Calculated properties

compound & system & method & remark & result \\
\hline
the reaction Al(CH3CH(CH2)CH3)* → Al* + CH3CH(CH2)CH3* on Al/Co-terminated CoAl(110) & - & harmonic transition-state theory on rev-vdW-DF2 & this method missed its lab check on barriers & log10(k$_{f}$/s⁻¹) at 200 °C -1.4; log10(k$_{f}$/s⁻¹) at 300 °C 1.0; log10(k$_{f}$/s⁻¹) at 400 °C 2.6; lg(k$_{rev}$/s⁻¹) at 300 °C, site-normalised, unit coverages 5.6 \\
surface reaction Al(C$_{2}$H$_{5}$)$_{2}$* + ScCl$_{3}$* ⟶ Al(C$_{2}$H$_{5}$)$_{2}$Cl* + ScCl$_{2}$* on the Al/Sc-terminated Al$_{3}$Sc(111) slab & - & harmonic transition-state theory on rev-vdW-DF2 & this method missed its lab check on barriers; a lower path, on which other bonds change too, may exist; only an estimate, as no saddle converged & log10 of the forward rate constant in s⁻¹ at 200 °C, per site at unit coverages 1.2; log10 of the forward rate constant in s⁻¹ at 300 °C, per site at unit coverages 3.1; log10 of the forward rate constant in s⁻¹ at 400 °C, per site at unit coverages 4.4; lg(k$_{rev}$/s⁻¹) at 300 °C, site-normalised, unit coverages 9.1 \\
cyclo[CH(O)CHCH$_{2}$CH$_{2}$CHCH](ads) + O(ads) → cyclo[CH(O)CHCH$_{2}$CHCHCH](ads) + OH(ads) on Ir(111) & - & harmonic transition-state theory on rev-vdW-DF2 & this method missed its lab check on barriers; a lower path, on which other bonds change too, may exist & log10 of the forward rate constant in s⁻¹ at 200 °C, per site at unit coverages 1.5; log10 of the forward rate constant in s⁻¹ at 300 °C, per site at unit coverages 3.6; log10 of the forward rate constant in s⁻¹ at 400 °C, per site at unit coverages 5.1; lg(k$_{rev}$/s⁻¹) at 300 °C, site-normalised, unit coverages -0.5 \\
HCOOH* dissociation to CHOH* + O* on Cl/Mo(110) with 8.9 Cl atoms/nm² & supercell area of 1.12 nm² & harmonic transition-state theory on optB88-vdW//rev-vdW-DF2 & the same calculation in rev-vdW-DF2 missed its lab check on clean surfaces' barriers; the layer rearranges into a higher form than its reference, and a lower one may exist & log10(k$_{f}$/s⁻¹) at 200 °C 3.9; log10(k$_{f}$/s⁻¹) at 300 °C 4.9; log10(k$_{f}$/s⁻¹) at 400 °C 5.6; lg(k$_{rev}$/s⁻¹) at 300 °C, site-normalised, unit coverages 4.3 \\
elementary step CH$_{2}$NH* → CHNH* + H* on the Si-terminated (011) surface of IrSi (axes b < a < c) & - & harmonic transition-state theory on optB88-vdW//rev-vdW-DF2 & the same calculation in rev-vdW-DF2 missed its lab check on barriers & log10(k$_{f}$/s⁻¹) at 200 °C 9.5; log10(k$_{f}$/s⁻¹) at 300 °C 10.2; log10(k$_{f}$/s⁻¹) at 400 °C 10.6; lg(k$_{rev}$/s⁻¹) at 300 °C, site-normalised, unit coverages 7.8; log10 of the fraction of gas-phase collisions with the surface that lead to reaction at 300 °C 0.0 \\
the reaction Mo(NH3)Cl5* → Mo(NH3)Cl4* + Cl* on Mo/N-terminated β-Mo2N(001) & - & harmonic transition-state theory on r2SCAN+rVV10//rev-vdW-DF2 & the same calculation in rev-vdW-DF2 missed its lab check on barriers; may include the slab's own magnetism; further bonds break past the saddle & log10(k$_{f}$/s⁻¹) at 200 °C 3.0; log10(k$_{f}$/s⁻¹) at 300 °C 4.7; log10(k$_{f}$/s⁻¹) at 400 °C 5.9; lg(k$_{rev}$/s⁻¹) at 300 °C, site-normalised, unit coverages -18.9 \\
reaction Rh(acac)(CO)2* → Rh(acac)(CO)* + CO* on Rh(111) precovered with 5.7 NH per nm² & 1.57 nm² cell, acac: acetylacetonate & harmonic transition-state theory on r2SCAN+rVV10//rev-vdW-DF2 & the same calculation in rev-vdW-DF2 missed its lab check on clean surfaces' barriers; the slab's lower magnetic state isn't used; may be too fast, as any rise to the separated fragments isn't counted & log10(k$_{f}$/s⁻¹) at 200 °C 9.9; log10(k$_{f}$/s⁻¹) at 300 °C 10.5; log10(k$_{f}$/s⁻¹) at 400 °C 10.9; log10 of the reactive sticking coefficient at 300 °C, neglecting site blocking by the layer 0.0 \\
WCl$_{6}$* + SiI$_{3}$* → WCl$_{5}$* + SiClI$_{3}$* on tetragonal WSi$_{2}$(112) (Si termination) & - & harmonic transition-state theory on rev-vdW-DF2 & this method missed its lab check on barriers; only an estimate, as no saddle converged; further bonds break past the saddle & log10 of the forward rate constant in s⁻¹ at 200 °C, per site at unit coverages 0.1; log10 of the forward rate constant in s⁻¹ at 300 °C, per site at unit coverages 2.2; log10 of the forward rate constant in s⁻¹ at 400 °C, per site at unit coverages 3.7 \\
CH$_{2}$CH* → CH$_{2}$C* + H* on the Al-terminated RuAl(100) surface & - & harmonic transition-state theory on RPBE//rev-vdW-DF2 & - & log10(k$_{f}$/s⁻¹) at 200 °C -0.4; log10(k$_{f}$/s⁻¹) at 300 °C 1.7; log10(k$_{f}$/s⁻¹) at 400 °C 3.2; lg(k$_{rev}$/s⁻¹) at 300 °C, site-normalised, unit coverages 10.0 \\
reaction HBr* + O* → OH* + Br* on Si-terminated hexagonal MoSi2(10-11) & - & harmonic transition-state theory on optB88-vdW//rev-vdW-DF2 & the same calculation in rev-vdW-DF2 missed its lab check on barriers & log10 of the forward rate constant in s⁻¹ at 200 °C, per site at unit coverages 10.5; log10 of the forward rate constant in s⁻¹ at 300 °C, per site at unit coverages 10.8; log10 of the forward rate constant in s⁻¹ at 400 °C, per site at unit coverages 11.0 \\
SiH$_{3}$SiH* dissociation to SiH$_{3}$* + SiH* over the Ru/Si-terminated CsCl-type RuSi(110) slab & - & harmonic transition-state theory on r2SCAN+rVV10//rev-vdW-DF2 & the same calculation in rev-vdW-DF2 missed its lab check on barriers; a bond is so stretched that an adsorbate may be little more than its pieces & log10(k$_{f}$/s⁻¹) at 200 °C 5.7; log10(k$_{f}$/s⁻¹) at 300 °C 7.0; log10(k$_{f}$/s⁻¹) at 400 °C 7.9 \\
CHCHO(ads) → HCO(ads) + CH(ads) on W(110) & - & harmonic transition-state theory on rev-vdW-DF2 & this method missed its lab check on barriers & log10(k$_{f}$/s⁻¹) at 200 °C 6.7; log10(k$_{f}$/s⁻¹) at 300 °C 7.8; log10(k$_{f}$/s⁻¹) at 400 °C 8.6; lg(k$_{rev}$/s⁻¹) at 300 °C, site-normalised, unit coverages -0.4 \\